Computed values

At the r2SCAN meta-GGA level, an H atom (neighbours In at 1.82 Å (which has 4 O), In at 2.01 Å (5 O); nearest O at 2.74 and 2.82 Å) at an O vacancy holding one H (charge 0; as H on metal; the missing O was bonded to 3 In; nearest metals In at 2.1 Å, In at 2.2 Å, In at 2.8 Å, In at 2.9 Å and In at 3.5 Å) in amorphous In-Zn oxide (In:Zn = 2:1) (remark: a learned potential made the glass; the structure isn't a minimum in HSE06; this form is never the stable one in HSE06) shows a s-orbital spin population in the atom's PAW sphere of 0.008 electrons. At the HSE06 on r2SCAN geometries level, a Ga atom (neighbours O at 1.85, 1.85 and 2.03 Å; nearest metal In at 3.17 Å; 3.23 Å from the defect) with the most spin in its sphere at an O vacancy holding one H (charge 0; as H on metal; the missing O was bonded to 2 In and 2 Zn; nearest metals Zn at 1.8 Å, In at 2.1 Å, Zn at 2.5 Å, In at 2.5 Å and Zn at 3.7 Å) in amorphous In-Ga-Zn oxide (In:Ga:Zn = 3:1:1) (remark: a learned potential made the glass; it may ionize in a larger cell; this form is never the stable one in HSE06) shows a s-orbital spin population in the atom's PAW sphere of 0.193 electrons, an atomic p spin population (PAW sphere) of 0.127 electrons and an on-site d spin population (PAW sphere) of 0.004 electrons. At the HSE06 on r2SCAN geometries level, an In atom (neighbours O at 2.07, 2.08, 2.15 and 2.18 Å; nearest metal In at 3.16 Å; 1.89 Å from the defect) with the most spin in its sphere at an O vacancy with one H 4.0 Å away (charge 0; as H on metal; the missing O was bonded to 3 In and 1 Ga; the metals nearest to the vacant site are In at 1.8 Å, In at 1.9 Å, In at 2.5 Å, In at 3.3 Å and In at 3.4 Å) in amorphous 4:1:1 indium-gallium-zinc oxide (remark: a learned potential made the glass; it may ionize in a larger cell; this form is never the stable one in HSE06) shows a s-orbital spin population in the atom's PAW sphere of 0.066 electrons, an atomic p spin population (PAW sphere) of 0.049 electrons and an on-site d spin population (PAW sphere) of 0.012 electrons. According to r2SCAN meta-GGA, an O atom (neighbours Ga at 1.82 Å (which has 5 O), In at 2.08 Å (5 O), In at 2.27 Å (5 O); 3.35 Å from the defect) at an O vacancy with one H 2.7 Å away (charge 0; as H on metal; the missing O was bonded to 2 In and 2 Ga; the metals nearest to the vacant site are In at 1.9 Å, Ga at 2.1 Å, In at 2.2 Å, Ga at 2.5 Å and Ga at 3.6 Å) in amorphous InGaO_x (In/Ga = 2/1) (remark: a learned potential made the glass; this form is never the stable one in HSE06) has a s-orbital spin population in the atom's PAW sphere of 0.004 electrons and an atomic p spin population (PAW sphere) of 0.036 electrons. According to r2SCAN meta-GGA, a Ga atom (neighbours O at 1.85, 1.87, 1.89, 1.97 and 2.12 Å; nearest metal Ga at 3.00 Å; 4.21 Å from the defect) at an O vacancy with one H 2.1 Å away (charge 0; as H on metal; the missing O was bonded to 2 Ga; the metals nearest to the vacant site are Ga at 1.2 Å, Ga at 2.2 Å, Ga at 3.2 Å, Ga at 3.5 Å and Ga at 3.5 Å) in Ga$_{2}$O$_{3}$ (amorphous) (remark: a learned potential made the glass; this form is never the stable one in HSE06) has a s-orbital spin population in the atom's PAW sphere of 0.001 electrons, an atomic p spin population (PAW sphere) of 0.001 electrons and an on-site d spin population (PAW sphere) of 0.001 electrons. According to LAK on r2SCAN geometries, an In atom (neighbours O at 2.09, 2.14, 2.15, 2.19, 2.25 and 2.36 Å; nearest metal Ga at 2.97 Å; 5.24 Å from the defect) at an O vacancy holding one H (charge 0; as H on metal; the missing O was bonded to 1 In and 2 Zn; nearest metals Zn at 1.6 Å, Zn at 2.0 Å, In at 2.1 Å, Zn at 3.8 Å and In at 4.0 Å) in amorphous InGaZnO4 of low density (5.24 g/cm³) (remark: a learned potential made the glass; it may ionize in a larger cell; this form is never the stable one in HSE06) has a s-orbital spin population in the atom's PAW sphere of 0.008 electrons, an atomic p spin population (PAW sphere) of 0.003 electrons and an on-site d spin population (PAW sphere) of 0.001 electrons. According to HSE06 on r2SCAN geometries, an O atom (neighbours Zn at 1.87 Å (which has 5 O), Zn at 1.94 Å (4 O), In at 2.19 Å (5 O), In at 2.32 Å (4 O); 4.29 Å from the defect) at an O vacancy holding one H (charge 0; as H on metal; the missing O was bonded to 2 In and 1 Zn; nearest metals Zn at 2.0 Å, In at 2.1 Å, In at 2.6 Å, Zn at 2.8 Å and Zn at 3.0 Å) in amorphous InZnO_x (In/Zn = 1/5) (remark: a learned potential made the glass; it may ionize in a larger cell; this form is never the stable one in HSE06) has a s-orbital spin population in the atom's PAW sphere of 0.006 electrons and an atomic p spin population (PAW sphere) of 0.045 electrons. At the r2SCAN meta-GGA level, an O atom (neighbours Ga at 1.93 Å (which has 4 O), Ga at 1.93 Å (4 O), Zn at 2.08 Å (3 O), Zn at 2.23 Å (4 O); 4.88 Å from the defect) at an O vacancy holding one H (charge 0; as H on metal; the missing O was bonded to 1 Ga and 3 Zn; nearest metals Ga at 1.7 Å, Zn at 2.0 Å, Zn at 2.8 Å, Zn at 3.1 Å and Ga at 3.5 Å) in amorphous GaZnO_x (Ga/Zn = 1/2) (remark: a learned potential made the glass; the structure isn't a minimum in HSE06; it may ionize in a larger cell; this form is never the stable one in HSE06) shows a s-orbital spin population in the atom's PAW sphere of 0.011 electrons and an atomic p spin population (PAW sphere) of 0.034 electrons. At the LAK on r2SCAN geometries level, an H atom (neighbours Zn at 1.67 Å (which has 3 O), Zn at 1.82 Å (3 O); nearest O at 2.52 and 2.82 Å) at an O vacancy holding one H (charge 0; as H on metal; the missing O was bonded to 1 Ga and 3 Zn; nearest metals Zn at 1.8 Å, Zn at 1.9 Å, Ga at 1.9 Å, Ga at 2.9 Å and Zn at 3.0 Å) in amorphous Ga-Zn oxide (Ga:Zn = 1:1) (remark: a learned potential made the glass; it may ionize in a larger cell; this form is never the stable one in HSE06) shows a s-orbital spin population in the atom's PAW sphere of 0.041 electrons. At the LAK on r2SCAN geometries level, a Ga atom (neighbours O at 1.84, 1.89, 1.91 and 1.94 Å; nearest metal Zn at 2.98 Å; 4.87 Å from the defect) at an O vacancy (charge +1; the missing O was bonded to 2 Ga and 1 Zn; nearest metals Ga at 1.9 Å, Zn at 2.5 Å, Zn at 2.9 Å, Ga at 3.2 Å and Ga at 3.5 Å) in amorphous GaZnO_x (Ga/Zn = 2/1) (remark: a learned potential made the glass; this form is never the stable one in HSE06) shows a s-orbital spin population in the atom's PAW sphere of 0.003 electrons, an atomic p spin population (PAW sphere) of 0.003 electrons and an on-site d spin population (PAW sphere) of 0.001 electrons. At the LAK on r2SCAN geometries level, a Zn atom (neighbours O at 1.94, 1.96 and 2.01 Å; H at 1.78 Å; nearest metal In at 2.86 Å; 1.78 Å from the defect) at an O vacancy with one H 3.4 Å away (charge 0; as H on metal; the missing O was bonded to 1 In, 2 Ga and 1 Zn; the metals nearest to the vacant site are In at 1.8 Å, Zn at 2.0 Å, Ga at 2.5 Å, Ga at 3.2 Å and Ga at 3.3 Å) in amorphous 1:2:1 indium-gallium-zinc oxide (remark: a learned potential made the glass; this form is never the stable one in HSE06) shows a s-orbital spin population in the atom's PAW sphere of 0.004 electrons, an atomic p spin population (PAW sphere) of 0.022 electrons and an on-site d spin population (PAW sphere) of 0.022 electrons. According to r2SCAN meta-GGA, an O atom (neighbours Ga at 1.89 Å (which has 5 O), Zn at 1.95 Å (4 O), Zn at 2.12 Å (4 O), Ga at 2.17 Å (4 O); 2.84 Å from the defect) at an O vacancy with one H 2.4 Å away (charge 0; as H on metal; the missing O was bonded to 1 Ga and 2 Zn; the metals nearest to the vacant site are Zn at 1.6 Å, Ga at 1.8 Å, Ga at 2.7 Å, Zn at 2.9 Å and Zn at 3.4 Å) in amorphous 1:3:6 indium-gallium-zinc oxide (remark: a learned potential made the glass; this form is never the stable one in HSE06) has a s-orbital spin population in the atom's PAW sphere of 0.007 electrons and an atomic p spin population (PAW sphere) of 0.066 electrons. At the LAK on r2SCAN geometries level, a Zn atom (neighbours O at 1.94, 2.03 and 2.03 Å; H at 1.68 Å; nearest metal In at 2.94 Å; 1.68 Å from the defect) at an O vacancy holding one H (charge 0; as H on metal; the missing O was bonded to 2 In and 1 Zn; nearest metals Zn at 1.9 Å, In at 2.1 Å, In at 2.9 Å, In at 3.2 Å and In at 3.4 Å) in amorphous InZnO_x (In/Zn = 1/1) (remark: a learned potential made the glass; it may ionize in a larger cell; this form is never the stable one in HSE06) shows a s-orbital spin population in the atom's PAW sphere of 0.005 electrons, an atomic p spin population (PAW sphere) of 0.006 electrons and an on-site d spin population (PAW sphere) of 0.003 electrons. At the LAK on r2SCAN geometries level, an O atom (neighbours Zn at 2.15 Å (which has 4 O), In at 2.15 Å (6 O), In at 2.17 Å (6 O), In at 2.18 Å (4 O); 3.43 Å from the defect) at an O vacancy holding one H (charge 0; as H on metal; the missing O was bonded to 3 In and 1 Zn; nearest metals Zn at 1.9 Å, In at 2.0 Å, In at 2.3 Å, In at 2.6 Å and Zn at 3.7 Å) in amorphous 1:1:2 indium-gallium-zinc oxide (remark: a learned potential made the glass; it may ionize in a larger cell; this form is never the stable one in HSE06) shows a s-orbital spin population in the atom's PAW sphere of 0.007 electrons and an atomic p spin population (PAW sphere) of 0.053 electrons. According to r2SCAN meta-GGA, an H atom (neighbours Ga at 1.72 Å (which has 4 O), In at 1.84 Å (4 O); nearest O at 2.38 and 2.42 Å) at an O vacancy with one H 3.9 Å away (charge 0; as H on metal; the missing O was bonded to 1 In and 2 Ga; the metals nearest to the vacant site are Ga at 1.8 Å, In at 1.8 Å, Ga at 2.3 Å, In at 3.3 Å and Ga at 3.5 Å) in amorphous InGaO_x (In/Ga = 1/5) (remark: a learned potential made the glass; this form is never the stable one in HSE06) has a s-orbital spin population in the atom's PAW sphere of 0.001 electrons. At the LAK on r2SCAN geometries level, an In atom (neighbours O at 2.06, 2.11, 2.20, 2.28 and 2.60 Å; nearest metal In at 3.23 Å; 2.1 Å from the defect) at an O vacancy holding one H (charge 0; as H on metal; the missing O was bonded to 2 In and 2 Zn; nearest metals Zn at 2.0 Å, In at 2.1 Å, In at 2.1 Å, Zn at 3.2 Å and Zn at 3.5 Å) in amorphous 5:1:3 indium-gallium-zinc oxide (remark: a learned potential made the glass; it may ionize in a larger cell; this form is never the stable one in HSE06) shows a s-orbital spin population in the atom's PAW sphere of 0.037 electrons, an atomic p spin population (PAW sphere) of 0.027 electrons and an on-site d spin population (PAW sphere) of 0.007 electrons.